{"compound": "(010)-oriented Ag5 Ga6 Mg1 surface", "space_group": "#12", "system": "thickness t = 4.4 Å", "method": "r2SCAN meta-GGA", "calculated band gap [eV]": 0.0}
{"compound": "Re1 Se4 W1", "space_group": "#59", "method": "r2SCAN+D3(BJ)", "calculated band gap [eV]": 0.0}